Relaxed structures from a DFT study of interstitial Na at the Te core of the 30° Shockley partial in CdTe (F-43m)

They can include metastable forms and reference structures, such as a clean host or a free molecule. Learned potentials proposed many of the starting structures, and made any amorphous part.

The defect in the dipole's cell (Cd288NaTe288, charge +3), relaxed in r2SCAN:
577
Lattice="24.8616 -22.7179 1.0841 23.4425 22.7179 -1.3517 0 0 18.5481" pbc="T T T"
Cd 33.173 11.841 -0.656
Cd 17.098 11.784 -0.556
Te 27.879 7.079 -0.454
Cd 22.491 8.004 -0.452
Cd 30.538 8.045 -0.526
Te 22.477 10.846 -0.487
Te 30.512 10.874 -0.544
Cd 25.154 11.797 -0.484
Te 17.128 14.639 -0.55
Te 25.175 14.64 -0.454
Cd 19.821 15.566 -0.467
Cd 27.848 15.601 -0.492
Cd 27.953 4.249 -0.362
Te 19.89 18.416 -0.379
Te 27.906 18.446 -0.399
Cd 22.582 19.377 -0.353
Cd 25.51 0.463 -0.161
Cd 33.468 0.512 -0.145
Cd 31.092 -3.346 0.094
Te 36.621 -4.196 0.197
Te 17.766 -8.043 0.349
Cd 36.599 -7.076 0.315
Cd 15.034 -3.289 0.325
Cd 12.406 -7.136 0.613
Cd 39.333 -3.375 0.609
Te 9.727 -8.052 0.749
Te 12.399 -4.317 0.706
Cd 7.127 -3.284 0.881
Te 39.599 -0.501 0.923
Te 47.624 -0.498 0.89
Cd 44.966 0.469 0.935
Te 7.313 -0.432 1.051
Cd 4.634 0.508 1.114
Na 10.551 1.487 1.099
Te 4.881 3.336 1.325
Cd 7.57 4.278 1.341
Cd 39.956 4.369 1.331
Te 7.661 7.11 1.442
Te 39.93 7.173 1.413
Cd 37.229 0.753 1.568
Te 13.144 3.201 1.606
Te 37.253 3.509 1.642
Cd 10.355 8.033 1.558
Cd 34.533 8.111 1.633
Cd 13.072 11.817 1.633
Te 15.763 7.06 1.724
Te 34.529 10.926 1.652
Cd 15.849 4.221 1.764
Te 31.893 7.106 1.79
Cd 18.455 7.999 1.814
Te 18.446 10.847 1.769
Te 26.499 10.858 1.833
Cd 21.132 11.784 1.829
Cd 29.168 11.814 1.779
Te 29.175 14.651 1.818
Te 21.255 3.297 1.921
Cd 31.928 4.284 1.87
Te 23.852 7.073 1.872
Cd 26.525 8.021 1.861
Te 21.16 14.631 1.851
Cd 23.842 15.582 1.868
Cd 26.589 19.397 1.932
Te 29.298 3.287 1.964
Cd 23.933 4.237 1.961
Te 23.912 18.427 1.958
Te 18.823 -0.495 2.144
Cd 21.487 0.471 2.126
Te 26.848 -0.496 2.173
Te 34.856 -0.5 2.185
Cd 13.772 0.317 2.172
Cd 29.503 0.462 2.161
Te 24.37 -4.259 2.363
Te 32.488 -4.26 2.428
Cd 19.013 -3.321 2.419
Cd 27.045 -3.329 2.356
Te 21.729 -19.42 2.522
Cd 24.409 -18.445 2.452
Te 24.476 -15.611 2.533
Cd 27.155 -14.653 2.506
Te 27.178 -11.815 2.52
Cd 29.862 -10.882 2.536
Te 21.78 -8.032 2.534
Te 29.849 -8.036 2.483
Cd 24.455 -7.096 2.473
Cd 32.535 -7.119 2.541
Cd 35.179 -3.365 2.477
Cd 19.174 -14.623 2.629
Te 35.245 -11.836 2.613
Cd 21.823 -10.864 2.566
Te 37.947 -8.035 2.648
Te 16.366 -4.295 2.612
Te 19.145 -11.801 2.672
Cd 16.421 -7.123 2.673
Cd 13.771 -10.888 2.85
Te 13.757 -8.066 2.911
Cd 40.647 -7.142 2.851
Te 40.703 -4.279 2.927
Cd 43.418 -3.362 3.024
Cd 11.11 -3.348 3.045
Cd 8.4 -7.108 3.076
Te 8.432 -4.269 3.177
Te 43.608 -0.514 3.237
Cd 40.991 0.514 3.247
Te 3.346 -0.477 3.444
Te 11.201 -0.51 3.355
Cd 0.672 0.476 3.479
Cd 8.512 0.464 3.502
Te 8.972 3.307 3.645
Te 41.193 3.317 3.633
Cd 38.589 8.101 3.745
Cd 11.731 4.257 3.848
Te 11.702 7.088 3.885
Te 35.901 7.204 3.941
Cd 35.855 4.407 3.974
Cd 14.406 7.999 4.037
Te 14.41 10.856 3.965
Cd 33.173 11.842 3.979
Te 17.222 3.301 4.123
Te 19.818 7.084 4.145
Cd 30.535 8.044 4.111
Te 30.512 10.874 4.092
Cd 17.1 11.784 4.085
Te 17.129 14.639 4.088
Cd 27.848 15.593 4.147
Te 33.28 3.317 4.195
Cd 19.906 4.251 4.228
Te 27.876 7.077 4.181
Cd 22.504 8.015 4.187
Te 22.479 10.854 4.151
Cd 25.158 11.798 4.154
Te 25.174 14.64 4.184
Cd 19.822 15.565 4.171
Te 27.905 18.435 4.241
Te 25.285 3.289 4.292
Cd 27.946 4.246 4.274
Te 19.89 18.415 4.257
Cd 22.581 19.375 4.282
Te 22.817 -0.484 4.47
Te 30.858 -0.509 4.495
Cd 17.599 0.508 4.485
Cd 25.487 0.46 4.474
Cd 33.473 0.512 4.494
Te 14.972 -0.514 4.62
Cd 28.416 -18.437 4.744
Te 20.349 -4.263 4.745
Te 28.413 -4.265 4.686
Cd 23.017 -3.315 4.674
Cd 31.093 -3.346 4.731
Te 25.735 -19.407 4.763
Cd 20.435 -18.437 4.848
Te 28.498 -15.601 4.82
Cd 25.832 -10.875 4.837
Te 25.805 -8.036 4.794
Cd 28.484 -7.108 4.795
Te 36.619 -4.199 4.832
Te 20.473 -15.608 4.939
Cd 23.151 -14.652 4.855
Cd 31.187 -14.666 4.854
Te 23.154 -11.818 4.882
Te 31.218 -11.822 4.856
Cd 33.91 -10.897 4.937
Te 33.914 -8.036 4.868
Cd 20.432 -7.098 4.854
Cd 15.044 -3.335 4.934
Cd 17.801 -10.869 4.999
Te 17.763 -8.042 4.993
Cd 36.597 -7.08 4.951
Te 15.123 -11.8 5.159
Cd 12.418 -7.152 5.246
Cd 39.331 -3.377 5.245
Te 12.418 -4.326 5.334
Te 9.733 -8.049 5.382
Cd 7.14 -3.35 5.527
Te 47.615 -0.498 5.509
Te 39.598 -0.502 5.559
Cd 44.959 0.47 5.563
Te 7.324 -0.506 5.822
Cd 12.544 0.44 5.758
Cd 4.655 0.497 5.786
Te 4.918 3.324 5.964
Cd 7.621 4.254 6
Cd 39.955 4.37 5.968
Te 7.677 7.092 6.084
Te 39.93 7.173 6.051
Cd 37.231 0.755 6.207
Te 13.035 3.237 6.167
Cd 10.382 7.992 6.237
Te 37.253 3.51 6.28
Cd 34.532 8.108 6.269
Te 34.528 10.923 6.287
Cd 13.066 11.818 6.272
Cd 15.761 4.142 6.398
Te 15.741 7.009 6.361
Te 31.891 7.104 6.426
Te 18.437 10.828 6.408
Cd 29.17 11.813 6.417
Cd 31.926 4.282 6.506
Te 23.854 7.073 6.511
Cd 18.424 7.976 6.454
Cd 26.527 8.021 6.499
Te 26.5 10.857 6.47
Cd 21.122 11.772 6.468
Te 21.154 14.621 6.489
Te 29.181 14.649 6.456
Cd 23.835 15.574 6.506
Te 21.255 3.295 6.566
Te 29.295 3.285 6.599
Cd 23.932 4.238 6.602
Te 23.903 18.419 6.594
Cd 26.58 19.386 6.569
Te 18.843 -0.501 6.829
Te 26.839 -0.497 6.805
Te 34.859 -0.501 6.824
Cd 21.504 0.472 6.795
Cd 29.496 0.46 6.797
Te 24.369 -4.261 6.998
Cd 27.045 -3.329 6.994
Cd 24.408 -18.445 7.085
Cd 27.154 -14.654 7.138
Te 29.85 -8.037 7.118
Cd 24.454 -7.098 7.11
Te 32.489 -4.259 7.064
Cd 35.181 -3.366 7.115
Cd 18.999 -3.339 7.062
Te 21.728 -19.42 7.157
Te 24.475 -15.611 7.166
Te 27.178 -11.816 7.155
Cd 21.823 -10.864 7.205
Cd 29.861 -10.882 7.168
Te 21.778 -8.031 7.173
Cd 32.534 -7.116 7.172
Cd 19.174 -14.623 7.267
Te 35.25 -11.865 7.263
Te 19.145 -11.802 7.31
Te 37.945 -8.036 7.285
Cd 16.417 -7.108 7.316
Te 16.347 -4.283 7.271
Cd 13.77 -10.883 7.49
Cd 40.645 -7.142 7.487
Te 13.754 -8.062 7.557
Te 40.702 -4.279 7.564
Cd 8.412 -7.121 7.72
Cd 43.416 -3.36 7.659
Cd 11.137 -3.348 7.674
Te 8.461 -4.286 7.829
Te 43.609 -0.513 7.871
Cd 40.991 0.513 7.883
Te 11.426 -0.568 8.084
Te 3.292 -0.486 8.065
Cd 0.632 0.484 8.105
Cd 8.742 0.493 8.117
Te 8.989 3.309 8.323
Te 41.193 3.317 8.27
Cd 38.586 8.101 8.382
Cd 11.746 4.106 8.542
Te 11.725 6.986 8.548
Cd 35.852 4.407 8.611
Te 35.898 7.204 8.579
Te 14.406 10.846 8.598
Cd 33.169 11.818 8.619
Cd 14.396 7.988 8.665
Cd 30.533 8.036 8.749
Te 30.506 10.864 8.731
Cd 17.094 11.78 8.719
Te 17.125 14.636 8.724
Te 17.158 3.273 8.764
Te 33.278 3.316 8.831
Te 19.803 7.054 8.777
Te 27.874 7.073 8.819
Cd 22.487 7.997 8.822
Te 22.474 10.839 8.787
Cd 25.151 11.79 8.79
Te 25.171 14.632 8.819
Cd 19.817 15.564 8.806
Cd 27.845 15.588 8.781
Te 25.288 3.287 8.929
Cd 19.857 4.211 8.862
Cd 27.947 4.243 8.912
Te 19.885 18.414 8.892
Te 27.903 18.43 8.874
Cd 22.576 19.374 8.916
Te 14.682 -0.605 9.075
Te 22.834 -0.491 9.121
Te 30.854 -0.511 9.129
Cd 17.375 0.458 9.053
Cd 25.498 0.46 9.118
Cd 33.469 0.511 9.13
Te 28.413 -4.268 9.322
Cd 23.019 -3.324 9.312
Te 25.735 -19.404 9.394
Cd 28.422 -18.441 9.366
Te 28.495 -15.604 9.449
Te 25.805 -8.037 9.43
Cd 28.486 -7.111 9.432
Te 20.352 -4.264 9.385
Cd 31.093 -3.348 9.369
Cd 20.435 -18.437 9.484
Cd 23.153 -14.653 9.492
Cd 31.181 -14.662 9.475
Te 23.155 -11.819 9.518
Te 31.217 -11.818 9.487
Cd 25.834 -10.877 9.474
Te 33.913 -8.025 9.501
Cd 20.431 -7.098 9.495
Te 36.621 -4.198 9.47
Te 20.474 -15.609 9.575
Cd 17.799 -10.87 9.636
Cd 33.905 -10.882 9.561
Te 17.762 -8.043 9.629
Cd 36.599 -7.079 9.589
Cd 14.98 -3.36 9.614
Te 15.121 -11.801 9.797
Cd 12.4 -7.171 9.896
Cd 39.332 -3.376 9.883
Te 9.722 -8.078 10.028
Te 12.362 -4.355 10.013
Te 47.605 -0.499 10.148
Cd 7.134 -3.332 10.155
Te 39.6 -0.501 10.196
Cd 44.951 0.471 10.203
Te 7.277 -0.486 10.321
Cd 4.622 0.508 10.374
Te 4.898 3.331 10.602
Cd 7.597 4.274 10.623
Cd 39.954 4.369 10.604
Te 7.664 7.113 10.711
Te 39.929 7.172 10.687
Cd 37.23 0.753 10.842
Cd 10.367 8.021 10.819
Te 13.132 3.199 10.909
Te 37.252 3.508 10.916
Cd 34.532 8.106 10.91
Te 34.528 10.92 10.931
Cd 13.071 11.816 10.906
Te 15.768 7.069 10.999
Te 18.446 10.849 11.043
Cd 15.782 4.226 11.064
Cd 31.927 4.281 11.144
Te 23.846 7.065 11.146
Te 31.891 7.103 11.065
Cd 18.457 8.001 11.089
Cd 26.519 8.014 11.136
Te 26.494 10.85 11.107
Cd 21.132 11.784 11.102
Cd 29.164 11.806 11.055
Te 21.157 14.63 11.124
Te 29.171 14.641 11.094
Cd 23.838 15.579 11.14
Te 21.241 3.29 11.194
Te 29.296 3.285 11.237
Cd 23.921 4.228 11.234
Te 23.902 18.424 11.228
Cd 26.579 19.394 11.196
Te 18.746 -0.492 11.396
Te 26.846 -0.499 11.446
Cd 13.632 0.388 11.443
Cd 21.426 0.46 11.39
Cd 29.501 0.46 11.436
Te 34.857 -0.501 11.46
Te 24.371 -4.262 11.638
Cd 27.046 -3.332 11.63
Cd 24.41 -18.444 11.718
Cd 24.456 -7.098 11.747
Te 32.489 -4.262 11.702
Cd 18.993 -3.317 11.689
Te 21.729 -19.42 11.793
Te 24.478 -15.611 11.804
Cd 27.16 -14.658 11.773
Te 27.18 -11.819 11.791
Cd 21.823 -10.867 11.841
Cd 29.865 -10.887 11.805
Te 21.781 -8.035 11.809
Te 29.851 -8.04 11.756
Cd 32.535 -7.12 11.812
Cd 35.18 -3.366 11.752
Cd 19.174 -14.624 11.902
Te 19.145 -11.803 11.946
Te 35.247 -11.844 11.885
Te 37.947 -8.036 11.922
Te 16.351 -4.295 11.9
Cd 16.414 -7.122 11.955
Cd 13.77 -10.891 12.132
Cd 40.646 -7.143 12.124
Te 13.754 -8.071 12.2
Te 40.703 -4.279 12.201
Cd 43.417 -3.361 12.298
Cd 8.399 -7.128 12.355
Cd 11.096 -3.306 12.353
Te 8.436 -4.295 12.457
Te 43.608 -0.514 12.513
Cd 40.991 0.513 12.522
Te 11.169 -0.489 12.592
Cd 8.569 0.566 12.615
Te 3.299 -0.479 12.685
Cd 0.634 0.48 12.739
Te 41.192 3.317 12.906
Te 8.968 3.357 12.944
Cd 38.589 8.099 13.021
Cd 11.72 4.249 13.129
Cd 35.855 4.405 13.249
Te 11.707 7.088 13.159
Te 35.901 7.202 13.218
Te 14.411 10.859 13.24
Cd 14.407 8.002 13.309
Cd 33.173 11.841 13.257
Te 17.219 3.301 13.394
Te 19.819 7.082 13.42
Cd 30.534 8.042 13.385
Te 22.477 10.852 13.424
Te 30.512 10.871 13.368
Cd 17.1 11.785 13.359
Cd 25.155 11.796 13.427
Te 17.129 14.64 13.362
Cd 19.822 15.566 13.445
Cd 27.84 15.59 13.416
Te 33.28 3.316 13.469
Cd 19.898 4.248 13.506
Cd 27.944 4.243 13.547
Te 27.875 7.075 13.455
Cd 22.503 8.013 13.462
Te 25.167 14.636 13.457
Te 19.888 18.415 13.531
Te 27.886 18.432 13.51
Te 25.283 3.287 13.563
Cd 22.579 19.376 13.554
Te 22.801 -0.485 13.721
Cd 25.472 0.458 13.738
Te 30.858 -0.51 13.767
Cd 17.551 0.504 13.772
Cd 33.474 0.511 13.768
Cd 23.012 -3.314 13.944
Te 14.918 -0.497 13.873
Te 25.728 -19.406 14.033
Cd 28.412 -18.438 14.005
Te 20.345 -4.26 14.007
Te 28.414 -4.267 13.959
Cd 31.094 -3.347 14.005
Cd 20.434 -18.437 14.119
Te 28.498 -15.602 14.09
Cd 23.152 -14.653 14.127
Cd 31.189 -14.665 14.12
Te 31.218 -11.82 14.129
Cd 25.834 -10.877 14.108
Te 25.806 -8.038 14.067
Te 33.914 -8.033 14.14
Cd 20.43 -7.094 14.125
Cd 28.486 -7.11 14.067
Te 36.621 -4.198 14.107
Te 20.474 -15.609 14.211
Te 23.156 -11.819 14.155
Cd 33.91 -10.894 14.202
Cd 36.597 -7.079 14.224
Cd 15.025 -3.304 14.218
Cd 17.802 -10.872 14.273
Te 17.765 -8.046 14.267
Te 15.125 -11.803 14.437
Cd 12.411 -7.135 14.528
Cd 39.332 -3.376 14.52
Te 12.402 -4.311 14.634
Te 9.731 -8.052 14.666
Cd 7.117 -3.341 14.773
Te 39.602 -0.502 14.836
Te 47.614 -0.498 14.789
Cd 44.958 0.469 14.841
Te 7.232 -0.487 14.89
Cd 12.465 0.4 15.033
Cd 4.58 0.508 15.027
Te 4.884 3.33 15.247
Cd 7.574 4.28 15.226
Cd 39.957 4.367 15.242
Te 39.933 7.171 15.325
Te 13.041 3.21 15.437
Te 7.665 7.109 15.368
Cd 37.233 0.753 15.484
Cd 10.371 8.011 15.484
Cd 34.532 8.111 15.545
Cd 13.067 11.823 15.544
Te 37.254 3.509 15.555
Te 15.743 7 15.632
Te 34.529 10.926 15.565
Cd 15.767 4.127 15.677
Te 31.892 7.106 15.7
Cd 18.423 7.974 15.728
Te 18.437 10.827 15.682
Te 26.499 10.857 15.744
Cd 21.121 11.772 15.741
Cd 29.168 11.812 15.691
Te 29.17 14.648 15.729
Te 21.264 3.297 15.838
Cd 31.926 4.283 15.78
Te 23.856 7.075 15.786
Cd 26.529 8.022 15.774
Te 21.154 14.621 15.763
Cd 23.834 15.575 15.78
Cd 26.576 19.389 15.841
Te 29.296 3.286 15.872
Cd 23.938 4.24 15.876
Te 23.9 18.421 15.868
Te 18.854 -0.494 16.091
Te 26.836 -0.496 16.068
Te 34.86 -0.5 16.098
Cd 21.511 0.473 16.057
Cd 29.493 0.46 16.066
Te 24.368 -4.259 16.267
Te 32.489 -4.258 16.338
Cd 18.999 -3.328 16.325
Cd 27.043 -3.328 16.265
Te 21.725 -19.42 16.43
Cd 24.403 -18.443 16.355
Te 24.475 -15.61 16.44
Cd 27.154 -14.652 16.406
Te 27.178 -11.814 16.428
Cd 29.861 -10.881 16.44
Te 21.779 -8.03 16.443
Te 29.85 -8.035 16.393
Cd 24.454 -7.096 16.381
Cd 32.534 -7.115 16.445
Cd 35.181 -3.366 16.389
Cd 19.177 -14.625 16.54
Te 35.247 -11.85 16.535
Cd 21.825 -10.862 16.477
Te 16.353 -4.282 16.53
Te 19.148 -11.804 16.583
Te 37.946 -8.031 16.56
Cd 16.418 -7.104 16.586
Cd 13.77 -10.878 16.764
Te 13.755 -8.058 16.831
Cd 40.647 -7.14 16.761
Te 40.705 -4.277 16.839
Cd 43.42 -3.36 16.935
Cd 8.394 -7.113 16.991
Cd 11.078 -3.334 16.954
Te 8.411 -4.276 17.095
Te 43.615 -0.513 17.153
Cd 8.57 0.436 17.161
Cd 40.997 0.512 17.161
Te 3.301 -0.483 17.349
Te 11.232 -0.544 17.327
Cd 0.637 0.48 17.386
Te 41.195 3.317 17.545
Te 8.965 3.303 17.576
Cd 11.756 4.2 17.738
Cd 38.588 8.101 17.655
Te 11.718 7.039 17.816
Cd 35.853 4.407 17.885
Te 35.9 7.205 17.853
Cd 14.412 7.996 17.929
Te 14.409 10.852 17.872
Te 17.191 3.248 18.025
Te 33.278 3.317 18.105
Cd 19.871 4.219 18.133
Te 19.808 7.06 18.051
Te 25.294 3.291 18.204
Te 14.777 -0.561 18.309
Te 22.847 -0.488 18.383
Te 30.852 -0.509 18.401
Cd 17.42 0.414 18.367
Cd 28.397 -18.427 18.645
Te 20.353 -4.261 18.65
Te 28.411 -4.265 18.595
Cd 23.02 -3.321 18.583
Te 25.72 -19.405 18.67
Te 28.487 -15.594 18.727
Cd 25.834 -10.874 18.748
Te 25.805 -8.035 18.704
Cd 28.485 -7.109 18.705
Cd 20.437 -18.437 18.76
Cd 23.155 -14.652 18.767
Cd 31.171 -14.652 18.76
Te 23.156 -11.818 18.793
Te 31.213 -11.81 18.766
Cd 33.902 -10.876 18.835
Te 33.913 -8.021 18.776
Cd 20.434 -7.094 18.765
Te 20.476 -15.609 18.851
Cd 17.802 -10.869 18.908
Te 15.124 -11.801 19.068
